Simulation summary

crystal & space group & case & functional & remark & result \\
\hline
Ti8CN7 & Fm-3m, no. 225 & - & r²SCAN & - & mean linear thermal expansion (1000 K) 9.4 ppm/K; mean linear thermal expansion (1300 K) 9.6 ppm/K \\
barium strontium aluminum oxide BaSrAl4O8 & Imm2, no. 44 & at a temperature of 300 K & r²SCAN & - & frequency below which heat is carried (50%) 65 cm-1; frequency below which heat is carried (90%) 392 cm-1 \\
calcium magnesium arsenide CaMg2As2 & P-3m1, no. 164 & holes & HSE06+SOC & - & highest power factor over relaxation time (with a coefficient of at least 100 microvolt per K, 300 K) 3.8 ×10¹⁰ W/(m K² s); highest power factor over relaxation time (with a coefficient of at least 100 microvolt per K, 600 K) 15 ×10¹⁰ W/(m K² s) \\
ZnTi(SO4)3 & R3c, no. 161 & CB electrons & r²SCAN+SOC & The electrons are so heavy that they may hop rather than move in bands, which the calculation assumes & highest power factor over relaxation time (300 K) 8.4 ×10¹⁰ W/(m K² s); highest power factor over relaxation time (600 K) 6.9 ×10¹⁰ W/(m K² s); highest power factor over relaxation time (900 K) 5.7 ×10¹⁰ W/(m K² s) \\
In2Ga4O9 & P-3c1 & - & r²SCAN & - & strongest infrared line 446 cm-1; strongest infrared line's intensity 3184 km/mol; total infrared intensity 10765 km/mol; highest polar longitudinal frequency 665 cm-1 \\
Ba(SCN)2 & C2/c & holes & HSE06+SOC & The holes are so heavy that they may hop rather than move in bands, which the calculation assumes & highest power factor over relaxation time (300 K) 9.0 ×10¹⁰ W/(m K² s); highest power factor over relaxation time (600 K) 12 ×10¹⁰ W/(m K² s); highest power factor over relaxation time (900 K) 14 ×10¹⁰ W/(m K² s) \\
barium telluride BaTe2 & I4/mcm, no. 140 & - & r²SCAN+rVV10 & without LO-TO splitting & top optical phonon 181 cm⁻¹ \\
aluminum vanadium oxide Al2V2O7 & C2/c, no. 15 & at a temperature of 600 K & r²SCAN+U & - & lattice thermal conductivity 3.0 W/(m K); isotopically pure lattice thermal conductivity 3.0 W/(m K); lattice thermal conductivity in 100 nm grains 2.8 W/(m K); lattice thermal diffusivity 0.92 mm²/s; isochoric heat capacity 3.26 MJ/(m³ K); heat capacity weighted anharmonic linewidth percent of frequency 5.5 \\